Calculated properties

## the reaction Ir(C2H4)2(Cp)* → Ir(C2H4)(Cp)* + C2H4* on Ir(211) precovered with 7.7 CO per nm², 1.82 nm² cell
RPBE//rev-vdW-DF2 results
remark: the reactant is unbound in this method, so this means little
forward barrier E<sub>a</sub>,fwd, referenced to the adsorbed reactant: 0.05 eV

## Si-Si scission by HF<sub>2</sub>⁻(aq) (Si model cluster: Si(SiH<sub>3</sub>)(OH)<sub>2</sub>-SiH<sub>3</sub>), no additional explicit waters, 1 M etchant, associative pathway
r2SCAN-D4/SMD//B3LYP-D4 results
remark: this method missed its lab check; the change with temperature is unreliable; with so few waters the barrier may be far off
lg(k/s⁻¹) per bond from Eyring theory at 80 °C and c(etchant) = 1 mol/L: 6.3

## beta-gallium oxide (C2/m, No. 12), Zn atom occupying a Ga lattice site paired with a Zn atom occupying a Ga lattice site (ZnGa–ZnGa), charge -1, spin 1/2, on the Ga site with 4 O at a mean 1.84 Å and the Ga site with 4 O at a mean 1.84 Å, about Cs symmetry, nucleus: Ga with 6 O at 1.95 to 2.02 Å, 3.46 Å from the atom with the most spin
PBEsol on HSE06 geometries results
C<sub>Q</sub>(⁶⁹Ga): -11.5 MHz
Voronoi atomic spin population ρ: -0.001 electrons

## 3C-silicon carbide (F-43m, No. 216), F atom occupying a C lattice site (FC), defect charge +2, spin moment 1 μ<sub>B</sub>, phonon-electron scattering not included
HSE06 (partly with r2SCAN force constants) + T-matrix and Boltzmann transport results
remark: the same calculation in r2SCAN missed its lab check on dopants that give free carriers; the defect's scattering is probably a little low; leaves out scattering by the defect's spin or reorientation; may not be converged in the phonon mesh; rough, as it's largely extrapolated to long waves; from a small supercell, whose images affect the defect strongly; rough, as an atom is too loosely held to be harmonic
lattice thermal conductivity (LTC) with 1 × 10^21 defects/cm^3 at room temperature: 52.5 W m-1 K-1

## Ru2Al3 (I4/mmm), Mn migration by the vacancy mechanism, on Ru's site, paired with a vacancy of Ru, rich limits set by the pure elements or spontaneous vacancies, ignoring other compounds
r2SCAN results
remark: this method missed its lab check; an upper bound; diffusion in real samples may be far faster
Ru-rich activation energy for diffusion via equilibrium vacancies: 5.87 eV
Al-rich activation energy for diffusion via equilibrium vacancies: 3.95 eV

## cubic scandium trialuminide (Pm-3m, No. 221), randomly distributed Ir_Al substitutional defects, concentration 4% on the aluminum sublattice, 2.9 per 100 sites overall
LDA on PBEsol geometries results
density of states at the Fermi level: 0.36 states/(eV atom)

## pristine GaN(10-10), F atom (bonded to Si, and to Ga of the surface; F-Si 1.92 Å, F-surface Ga 1.92 Å) of intact adsorbed SiF4, surface concentration Γ = 1.01 nm⁻²
r2SCAN ΔSCF on r2SCAN+rVV10 geometries results
remark: not checked against measurements; partly dissociated, with a bond stretched by over 18%
F 1s binding energy minus that of F bonded to Si in gaseous SiF<sub>4</sub>: -3.96 eV
initial-state component of the F 1s binding energy shift with respect to F bound to Si in gaseous SiF<sub>4</sub>: -1.16 eV
F 1s BE shift due to final-state effects, referenced to F bound to Si in SiF<sub>4</sub> vapor: -2.80 eV

## hexagonal tantalum diboride (P6/mmm, No. 191), Cd diffusion by exchange with a vacancy, substitutional on the Ta site, paired with V_Ta
r2SCAN results
remark: a structure wasn't relaxed in its final electronic state
Bader charge on Cd at the saddle point: 0.60 e
magnetic moment of Cd at the transition state: 0.05 μ_B
transition-state relaxation volume: 7.9 Å³
d<sub>min</sub>(Cd-B) at the TS: 2.31 Å
d<sub>min</sub>(Cd-Ta) at the TS: 2.62 Å

## gaseous AlCl2(dmae), name: dichloro(2-dimethylaminoethoxo)aluminium
binary-encounter-Bethe (BEB) theory on G0W0 levels//ωB97X-D3(BJ) results
remark: not checked against measurements
total electron ionization cross section at 100 eV: 23.4 Å²
total electron ionization cross section at 200 eV: 18.5 Å²
total electron ionization cross section at 500 eV: 10.8 Å²
total electron ionization cross section at 1000 eV: 6.54 Å²

## gaseous NbCl5(OH2), name: aquapentachloroniobium
G0W0@ωB97X-D3(BJ)//ωB97X-D3(BJ) results
remark: not checked against measurements
BE of occupied level 7 (levels counted from the highest, degeneracies grouped): 13.4 eV
BE of occupied level 8 (levels counted from the highest, degeneracies grouped): 13.4 eV
BE of occupied level 9 (levels counted from the highest, degeneracies grouped): 13.6 eV
BE of occupied level 10 (levels counted from the highest, degeneracies grouped): 13.8 eV
BE of occupied level 11 (levels counted from the highest, degeneracies grouped): 14.1 eV
BE of occupied level 12 (levels counted from the highest, degeneracies grouped): 15.2 eV

## reactant complex of the gas-phase addition WO2Cl2 + SiH3N(CH3)2 → WO(N(CH3)2)(SiH3O)Cl2, spin-zero state
PW6B95-D3(BJ)//ωB97X-D3(BJ) results
remark: not checked against measurements
H<sub>rel</sub> (298 K, separated reactants as zero): -71.6 kJ/mol

## cubic boron nitride, Mg atom occupying a B lattice site paired with a Be atom occupying a B lattice site (MgB–BeB), charge -1, spin 1/2, about Cs symmetry, nucleus: B with 4 N at 1.49 to 1.58 Å, 1.49 Å from the atom with the most spin, mean of 2 alike
HSE06 results
remark: in a test radical the isotropic part was over 25% off the all-electron value
isotropic ¹¹B hyperfine coupling constant: -20.1 MHz
b(¹¹B) (A∥ = a + 2b): 2.33 MHz

## InF<sub>3</sub> surface with (01-12) orientation, reaction In(dmae)* + F* + Hdmae(g) → In(dmae)2* + HF(g) (dmae = 2-dimethylaminoethoxide) at a top In atom (originally bonded to 6 F), 1.17 nm² supercell
HSE06-D3(BJ)//r2SCAN+rVV10 results
remark: not checked against measurements
reaction energy of ligand uptake: -0.43 eV

## the gas-phase reaction Mo(CO)5 + HOSiH2OSiH2OH → MoH(OSiH2OSiH2OH)(CO)5, second reactant: a molecular model of a pair of neighbouring silanols; surface modeled: silica
r2SCAN-D4//ωB97X-D3(BJ) results
remark: not checked against measurements; the path may end in a higher isomer of the product
heat of reaction ΔH at 298 K: -9.2 kJ/mol

## adsorbed CH<sub>3</sub> on Rh(100)
detailed balance with unit sticking on rev-vdW-DF2 results
remark: this method missed its lab check on binding energies
log10 of the thermal desorption rate constant k<sub>des</sub> in s⁻¹ at 200 °C: -6.4
log10 of the thermal desorption rate constant k<sub>des</sub> in s⁻¹ at 300 °C: -2.5
log10 of the thermal desorption rate constant k<sub>des</sub> in s⁻¹ at 400 °C: 0.2

## a-InZnO (In:Zn = 1:5), Zn atom (bonded to 4 O; 3.06 Å from the defect) at an O vacancy (charge +2; the missing O was bonded to 4 Zn; nearest metals Zn at 2.1 Å, Zn at 2.4 Å, Zn at 2.5 Å, Zn at 3.1 Å and Zn at 3.2 Å)
r2SCAN results
remark: such values missed their lab check; a learned potential made the glass; includes a lasting rearrangement of the glass
C_Q(⁶⁷Zn): 24.0 MHz
asymmetry parameter η of the electric field gradient tensor: 0.54